Relaxed structures from a DFT study of Cu on Ga's site at the Ga core of the perfect 60° dislocation in GaAs (F-43m)

They can include metastable forms and reference structures, such as a clean host or a free molecule. Learned potentials proposed many of the starting structures, and made any amorphous part.

The defect in the dipole's cell (As288CuGa287), relaxed in r2SCAN:
576
Lattice="18.9511 -19.7375 -0.8986 22.6495 19.7375 0.508 0 0 16.0337" pbc="T T T"
As 24.815 -0.434 -0.246
As 23.011 -3.712 0.006
Ga 18.339 -2.878 -0.004
Ga 25.312 -2.868 0.009
Ga 23.178 -6.174 0.139
As 16.102 -3.75 0.087
As 20.643 -16.862 0.219
Ga 23.025 -16.027 0.213
As 23.189 -13.561 0.24
As 25.605 -10.28 0.231
Ga 20.927 -9.453 0.224
As 20.872 -6.994 0.163
As 27.949 -6.93 0.205
Ga 16.27 -6.189 0.225
As 30.305 -3.454 0.183
Ga 16.122 -16.032 0.28
As 16.274 -13.578 0.335
Ga 25.554 -12.769 0.253
Ga 18.58 -12.739 0.272
As 18.623 -10.284 0.271
Ga 27.951 -9.447 0.269
Ga 30.286 -6.002 0.268
Ga 14.072 -9.469 0.391
As 14.013 -7.049 0.394
Ga 11.643 -3.013 0.421
As 11.137 -0.638 0.385
As 11.79 -10.276 0.517
Ga 32.805 -2.738 0.512
Ga 9.472 -6.364 0.626
As 7.159 -7.044 0.73
As 9.468 -3.982 0.75
As 40.407 -0.437 0.681
Ga 35.815 0.463 0.745
As 33.348 -0.297 0.814
Ga 5.163 -2.857 0.882
As 36.454 2.871 0.852
Ga 32.128 3.998 0.985
Ga 34.448 7.059 0.965
As 5.702 -0.441 1.079
Ga 8.131 0.33 1.071
Ga 1.186 0.442 1.059
As 8.822 2.741 1.141
As 29.986 2.998 1.124
As 32.139 6.381 1.063
As 11.317 5.998 1.25
Ga 27.563 7.081 1.231
Ga 29.81 10.287 1.168
Ga 11.361 3.447 1.265
As 25.321 6.177 1.348
Ga 13.655 6.917 1.324
As 13.658 9.438 1.272
As 27.52 9.5 1.258
Ga 16 10.268 1.349
Ga 25.328 13.585 1.346
Ga 25.477 3.726 1.417
As 18.41 6.15 1.405
Ga 20.717 6.978 1.401
As 20.67 9.441 1.377
Ga 22.975 10.277 1.352
As 23.024 12.736 1.385
As 16.058 12.76 1.358
Ga 18.417 13.556 1.403
As 25.495 16.038 1.427
As 14.448 -0.542 1.547
As 16.259 2.833 1.46
As 23.229 2.86 1.502
Ga 18.563 3.683 1.488
As 18.604 16.024 1.47
Ga 20.981 16.861 1.476
As 21.362 -0.441 1.743
Ga 16.68 0.385 1.665
Ga 23.619 0.418 1.718
As 28.285 -0.348 1.752
As 19.52 -3.716 2.023
Ga 21.796 -2.881 1.982
Cu 30.212 0.851 2.019
As 26.586 -3.674 2.053
Ga 14.934 -2.927 2.074
Ga 28.902 -2.733 2.083
Ga 19.537 -16.021 2.231
Ga 22.04 -12.736 2.245
As 22.09 -10.272 2.231
Ga 24.42 -9.46 2.225
As 17.422 -7.009 2.23
As 24.38 -6.988 2.16
Ga 19.7 -6.169 2.159
Ga 26.703 -6.146 2.182
As 17.196 -16.881 2.271
As 19.709 -13.564 2.268
As 29.117 -10.325 2.292
Ga 17.487 -9.453 2.28
As 31.472 -6.901 2.299
Ga 15.188 -12.714 2.352
As 15.203 -10.283 2.381
Ga 12.869 -6.258 2.417
As 12.749 -3.846 2.404
Ga 10.637 -9.513 2.543
Ga 33.843 -6.125 2.457
As 33.988 -3.632 2.509
As 10.612 -7.116 2.603
Ga 36.424 -2.868 2.581
As 36.93 -0.43 2.705
Ga 39.332 0.427 2.691
Ga 6.07 -6.207 2.76
Ga 8.456 -3.094 2.796
As 6.153 -3.775 2.861
Ga 32.455 0.848 2.857
Ga 35.489 3.816 2.873
As 33.194 3.147 2.967
As 35.546 6.233 2.951
As 9.045 -0.727 3.097
As 2.261 -0.417 3.055
Ga 4.643 0.436 3.082
As 5.204 2.862 3.112
Ga 7.654 3.618 3.14
Ga 28.837 3.88 3.104
Ga 30.983 7.125 3.084
As 30.964 9.525 3.149
As 7.76 6.109 3.163
As 28.718 6.293 3.202
Ga 10.141 6.885 3.233
As 12.671 2.703 3.308
As 24.114 9.452 3.348
Ga 12.487 10.308 3.255
Ga 26.396 10.3 3.282
As 26.423 12.738 3.334
Ga 13.147 0.233 3.43
As 26.654 2.887 3.405
Ga 14.993 3.632 3.421
As 14.882 6.118 3.353
As 21.89 6.156 3.41
Ga 17.21 6.962 3.396
Ga 24.171 7.001 3.353
As 17.18 9.441 3.361
Ga 19.509 10.26 3.381
As 19.567 12.728 3.403
Ga 21.897 13.561 3.4
Ga 24.425 16.887 3.447
As 19.775 2.857 3.518
Ga 22.052 3.697 3.488
As 22.088 16.021 3.468
As 17.904 -0.445 3.719
Ga 20.167 0.41 3.711
Ga 27.023 0.43 3.675
As 24.794 -0.443 3.777
As 23.013 -3.715 4.018
Ga 18.339 -2.878 4.006
Ga 25.317 -2.873 4.013
Ga 23.178 -6.175 4.148
As 16.102 -3.75 4.096
As 20.644 -16.86 4.226
Ga 23.027 -16.026 4.22
As 23.19 -13.559 4.248
As 25.605 -10.279 4.239
Ga 20.929 -9.452 4.233
As 20.872 -6.993 4.172
As 27.952 -6.93 4.209
Ga 16.269 -6.19 4.235
As 30.317 -3.465 4.158
Ga 16.137 -16.021 4.292
As 16.28 -13.57 4.343
Ga 25.555 -12.769 4.262
Ga 18.586 -12.735 4.281
As 18.625 -10.281 4.28
Ga 27.952 -9.447 4.277
Ga 30.293 -6.012 4.269
Ga 14.07 -9.471 4.4
As 14.012 -7.05 4.403
Ga 11.641 -3.015 4.43
As 11.135 -0.64 4.396
Ga 30.195 0.78 4.385
As 11.785 -10.276 4.526
Ga 32.819 -2.787 4.512
Ga 9.471 -6.367 4.635
As 7.158 -7.049 4.739
As 40.41 -0.436 4.683
As 33.477 -0.323 4.741
Ga 35.943 0.476 4.738
As 9.467 -3.985 4.759
Ga 5.164 -2.858 4.89
As 36.468 2.893 4.867
Ga 32.128 4.005 4.965
Ga 34.442 7.058 4.973
As 5.703 -0.441 5.087
Ga 8.131 0.33 5.079
Ga 1.189 0.443 5.064
As 8.823 2.741 5.15
As 29.93 3.086 5.133
As 32.125 6.386 5.075
Ga 27.578 7.052 5.233
Ga 29.811 10.281 5.176
Ga 11.361 3.447 5.274
As 11.317 5.998 5.259
Ga 13.654 6.917 5.333
As 13.657 9.438 5.281
As 27.527 9.478 5.266
Ga 25.479 3.731 5.377
As 18.41 6.15 5.414
As 25.324 6.178 5.351
Ga 20.717 6.978 5.408
As 20.67 9.441 5.385
Ga 16 10.266 5.357
Ga 22.975 10.275 5.36
As 23.025 12.734 5.393
As 16.058 12.757 5.364
Ga 18.418 13.553 5.41
Ga 25.329 13.585 5.353
As 25.496 16.038 5.435
As 16.258 2.833 5.469
As 23.235 2.859 5.504
Ga 18.562 3.683 5.497
As 18.608 16.021 5.474
Ga 20.985 16.862 5.482
As 14.447 -0.543 5.556
As 28.453 -0.349 5.696
Ga 16.678 0.385 5.674
Ga 23.63 0.418 5.744
As 21.372 -0.439 5.761
As 19.523 -3.714 6.033
Ga 21.8 -2.879 5.991
As 26.612 -3.653 6.062
Ga 14.932 -2.927 6.083
Ga 28.956 -2.77 6.083
Ga 19.545 -16.018 6.241
As 22.096 -10.266 6.24
Ga 24.426 -9.451 6.234
As 17.423 -7.008 6.239
As 24.392 -6.976 6.167
Ga 19.701 -6.167 6.169
Ga 26.72 -6.134 6.189
As 17.206 -16.878 6.281
As 19.713 -13.56 6.278
Ga 22.044 -12.731 6.254
As 29.117 -10.324 6.301
Ga 17.487 -9.452 6.289
As 31.47 -6.897 6.31
Ga 15.19 -12.715 6.362
As 15.201 -10.283 6.39
Ga 12.868 -6.26 6.426
As 12.748 -3.847 6.413
Ga 33.845 -6.133 6.463
As 34.001 -3.64 6.516
Ga 10.636 -9.516 6.554
As 10.611 -7.119 6.612
Ga 36.439 -2.869 6.586
As 36.967 -0.434 6.727
Ga 39.358 0.428 6.704
Ga 6.07 -6.208 6.768
Ga 8.455 -3.094 6.805
Ga 33.026 0.812 6.816
As 6.152 -3.776 6.87
Ga 35.478 3.825 6.889
As 33.144 3.182 6.994
As 35.542 6.24 6.961
As 9.044 -0.727 7.106
As 2.262 -0.417 7.061
Ga 4.644 0.436 7.089
As 5.204 2.862 7.12
Ga 7.655 3.618 7.149
Ga 30.986 7.12 7.106
Ga 28.791 3.837 7.17
As 7.761 6.109 7.172
As 28.732 6.262 7.217
Ga 10.141 6.885 7.242
As 30.962 9.52 7.16
As 12.671 2.704 7.317
Ga 12.487 10.31 7.264
Ga 26.397 10.298 7.283
As 26.423 12.736 7.339
Ga 13.146 0.233 7.439
As 26.609 2.909 7.408
Ga 14.993 3.633 7.43
As 14.882 6.119 7.362
As 21.889 6.157 7.416
Ga 17.21 6.963 7.404
Ga 24.171 6.997 7.36
As 17.179 9.442 7.37
As 24.116 9.449 7.355
Ga 19.509 10.259 7.39
As 19.567 12.727 7.411
Ga 21.897 13.56 7.407
As 19.779 2.857 7.524
Ga 22.057 3.701 7.49
As 22.088 16.02 7.475
Ga 24.425 16.887 7.455
Ga 27.177 0.52 7.648
As 17.903 -0.445 7.727
As 24.923 -0.418 7.749
Ga 20.164 0.409 7.719
As 23.029 -3.699 8.024
Ga 18.339 -2.878 8.014
Ga 25.337 -2.861 8.021
As 16.102 -3.75 8.104
As 20.649 -16.86 8.235
Ga 23.029 -16.025 8.229
As 25.608 -10.277 8.248
Ga 20.933 -9.446 8.241
As 20.88 -6.986 8.18
As 27.955 -6.927 8.22
Ga 16.269 -6.189 8.243
Ga 23.188 -6.164 8.155
As 30.32 -3.456 8.187
Ga 16.131 -16.024 8.296
As 23.192 -13.558 8.257
Ga 25.556 -12.767 8.27
Ga 18.586 -12.734 8.289
As 18.627 -10.279 8.288
Ga 27.954 -9.445 8.286
Ga 30.296 -6.007 8.285
As 16.279 -13.571 8.353
Ga 14.07 -9.471 8.411
As 14.012 -7.051 8.412
Ga 11.641 -3.015 8.438
As 11.134 -0.64 8.404
As 11.785 -10.277 8.537
Ga 32.831 -2.78 8.506
Ga 9.47 -6.367 8.644
As 7.158 -7.048 8.748
As 40.424 -0.439 8.696
Ga 35.934 0.464 8.749
As 9.466 -3.985 8.767
As 33.468 -0.341 8.832
Ga 5.161 -2.857 8.899
As 36.459 2.885 8.871
Ga 34.446 7.057 8.994
As 5.699 -0.441 9.097
Ga 8.129 0.33 9.088
Ga 1.197 0.443 9.074
Ga 32.121 3.99 9.087
As 32.133 6.375 9.087
As 8.822 2.741 9.159
As 29.909 3.101 9.183
Ga 27.575 7.057 9.236
Ga 29.811 10.282 9.186
Ga 11.36 3.448 9.283
As 11.317 5.999 9.268
Ga 13.654 6.918 9.342
As 13.657 9.439 9.291
As 27.526 9.481 9.268
Ga 25.462 3.731 9.42
As 18.41 6.151 9.422
As 25.324 6.178 9.36
Ga 20.718 6.978 9.417
As 20.67 9.442 9.394
Ga 16.001 10.267 9.366
Ga 22.976 10.275 9.368
As 23.024 12.734 9.402
As 16.058 12.758 9.374
Ga 18.419 13.552 9.418
Ga 25.328 13.583 9.361
As 25.494 16.037 9.444
As 16.26 2.834 9.476
As 23.225 2.855 9.509
Ga 18.566 3.685 9.503
As 18.611 16.019 9.483
Ga 20.989 16.861 9.491
As 14.446 -0.542 9.563
As 21.399 -0.437 9.748
Ga 16.677 0.385 9.681
Ga 23.67 0.417 9.711
As 28.298 -0.363 9.769
As 19.526 -3.712 10.039
Ga 21.804 -2.878 9.997
As 26.61 -3.657 10.073
Ga 14.932 -2.927 10.09
Ga 28.955 -2.775 10.13
Ga 30.266 0.91 10.137
Ga 19.541 -16.019 10.246
As 22.095 -10.266 10.248
Ga 24.426 -9.451 10.242
As 17.424 -7.007 10.247
As 24.391 -6.976 10.176
Ga 19.703 -6.166 10.175
Ga 26.719 -6.137 10.2
As 17.203 -16.88 10.285
As 19.713 -13.561 10.285
Ga 22.043 -12.731 10.261
As 29.118 -10.322 10.31
Ga 17.488 -9.453 10.297
As 31.472 -6.895 10.323
Ga 15.187 -12.718 10.373
As 15.202 -10.286 10.399
Ga 12.869 -6.258 10.434
As 12.748 -3.846 10.421
Ga 33.846 -6.127 10.474
As 33.996 -3.637 10.525
Ga 10.637 -9.513 10.565
As 10.612 -7.116 10.621
Ga 36.434 -2.87 10.592
As 36.966 -0.438 10.734
Ga 39.351 0.426 10.707
Ga 6.069 -6.206 10.775
Ga 8.455 -3.094 10.813
As 6.152 -3.775 10.877
Ga 32.552 0.763 10.888
Ga 35.476 3.806 10.904
As 33.188 3.102 11.028
As 35.545 6.225 10.974
As 9.044 -0.727 11.114
As 2.257 -0.416 11.077
Ga 4.641 0.436 11.101
As 5.203 2.862 11.13
Ga 30.993 7.123 11.119
Ga 7.654 3.619 11.158
Ga 28.761 3.913 11.193
As 7.761 6.11 11.181
As 28.716 6.318 11.24
As 30.964 9.523 11.169
As 12.672 2.704 11.325
Ga 10.141 6.886 11.251
Ga 12.487 10.312 11.275
Ga 26.398 10.295 11.292
As 26.423 12.734 11.346
Ga 13.146 0.234 11.447
As 26.605 2.908 11.436
Ga 14.995 3.634 11.437
As 14.882 6.12 11.37
As 21.891 6.154 11.424
Ga 17.21 6.964 11.413
Ga 24.172 6.997 11.373
As 17.179 9.444 11.38
As 24.115 9.449 11.363
Ga 19.509 10.262 11.399
As 19.565 12.73 11.422
Ga 21.896 13.562 11.417
As 19.779 2.857 11.532
Ga 22.057 3.697 11.505
As 22.085 16.022 11.488
Ga 24.422 16.888 11.464
As 17.912 -0.444 11.726
Ga 20.177 0.409 11.713
Ga 27.054 0.49 11.726
As 24.832 -0.435 11.782
As 23.019 -3.708 12.032
Ga 18.34 -2.878 12.02
Ga 25.326 -2.87 12.033
As 16.102 -3.75 12.111
As 20.641 -16.861 12.244
Ga 23.024 -16.026 12.238
Ga 20.93 -9.45 12.25
As 20.876 -6.99 12.188
As 27.956 -6.924 12.23
Ga 23.183 -6.17 12.165
As 30.333 -3.441 12.209
Ga 16.131 -16.03 12.304
As 23.19 -13.559 12.265
Ga 25.555 -12.767 12.279
Ga 18.584 -12.736 12.297
As 18.626 -10.281 12.296
As 25.607 -10.276 12.256
Ga 27.954 -9.443 12.295
Ga 16.269 -6.189 12.251
Ga 30.297 -5.997 12.296
As 16.28 -13.576 12.36
Ga 14.07 -9.472 12.418
As 14.012 -7.051 12.42
Ga 11.641 -3.014 12.446
As 11.134 -0.639 12.412
As 11.786 -10.28 12.544
Ga 32.86 -2.743 12.529
Ga 9.471 -6.365 12.653
As 40.397 -0.434 12.715
Ga 35.903 0.448 12.747
As 7.158 -7.045 12.755
As 9.467 -3.983 12.775
As 33.507 -0.325 12.808
Ga 5.162 -2.857 12.907
As 36.474 2.868 12.878
Ga 34.442 7.053 12.998
As 5.701 -0.441 13.105
Ga 8.13 0.33 13.097
Ga 1.18 0.443 13.088
Ga 32.131 3.978 13.058
As 32.131 6.367 13.098
As 8.823 2.742 13.167
As 29.894 3.131 13.18
Ga 29.81 10.286 13.195
Ga 11.361 3.448 13.291
As 11.317 5.999 13.276
Ga 27.566 7.07 13.271
As 13.657 9.44 13.3
As 27.522 9.492 13.285
As 18.411 6.15 13.43
As 25.32 6.179 13.376
Ga 13.655 6.918 13.351
Ga 20.719 6.977 13.425
As 20.671 9.441 13.402
Ga 16 10.272 13.376
Ga 22.976 10.275 13.376
As 23.024 12.734 13.409
As 16.055 12.764 13.387
Ga 18.415 13.559 13.43
Ga 25.328 13.585 13.367
As 16.261 2.833 13.484
As 23.226 2.858 13.527
Ga 18.566 3.683 13.513
Ga 25.469 3.731 13.452
As 18.599 16.027 13.5
As 25.495 16.038 13.451
Ga 20.978 16.864 13.502
As 14.451 -0.541 13.569
Ga 16.684 0.385 13.685
Ga 23.622 0.417 13.746
As 21.365 -0.442 13.764
As 28.266 -0.357 13.792
As 19.521 -3.716 14.047
Ga 21.796 -2.881 14.006
As 26.601 -3.657 14.084
Ga 14.934 -2.926 14.098
Ga 28.942 -2.763 14.134
Ga 30.241 0.924 14.101
As 24.388 -6.979 14.185
Ga 19.7 -6.169 14.184
Ga 26.714 -6.137 14.209
As 17.197 -16.883 14.298
Ga 19.537 -16.021 14.258
As 19.71 -13.563 14.294
Ga 22.041 -12.734 14.27
As 22.093 -10.269 14.256
As 29.117 -10.324 14.318
Ga 17.486 -9.455 14.305
Ga 24.424 -9.454 14.25
As 17.421 -7.01 14.255
As 31.469 -6.894 14.332
Ga 15.184 -12.722 14.378
As 15.201 -10.288 14.406
Ga 12.87 -6.257 14.442
As 12.749 -3.845 14.429
Ga 33.841 -6.118 14.488
Ga 10.638 -9.513 14.571
As 10.613 -7.115 14.629
As 33.986 -3.627 14.555
Ga 36.42 -2.858 14.613
Ga 39.315 0.426 14.733
Ga 6.069 -6.205 14.784
Ga 8.456 -3.093 14.822
As 36.914 -0.422 14.766
Ga 32.524 0.743 14.829
As 6.153 -3.774 14.886
Ga 35.468 3.798 14.894
As 33.187 3.086 15.012
As 35.544 6.219 14.976
As 9.046 -0.726 15.123
As 2.257 -0.417 15.082
Ga 4.641 0.436 15.108
As 5.202 2.862 15.137
Ga 30.987 7.128 15.122
Ga 7.653 3.618 15.165
As 7.76 6.109 15.188
As 30.964 9.528 15.175
As 12.672 2.704 15.333
Ga 28.809 3.888 15.258
As 28.72 6.302 15.254
Ga 10.141 6.885 15.259
Ga 12.486 10.313 15.282
Ga 26.392 10.307 15.304
Ga 14.995 3.632 15.446
As 14.883 6.118 15.377
As 21.888 6.156 15.435
Ga 17.211 6.963 15.421
Ga 24.169 6.999 15.385
As 17.18 9.443 15.387
As 24.114 9.451 15.373
Ga 19.509 10.261 15.407
As 19.566 12.73 15.429
As 26.422 12.743 15.356
Ga 21.896 13.562 15.424
Ga 13.15 0.234 15.453
As 19.776 2.857 15.543
As 26.629 2.901 15.453
Ga 22.054 3.698 15.517
As 22.084 16.022 15.494
Ga 24.422 16.886 15.472
As 17.901 -0.445 15.74
Ga 20.162 0.409 15.73
Ga 27.048 0.47 15.774
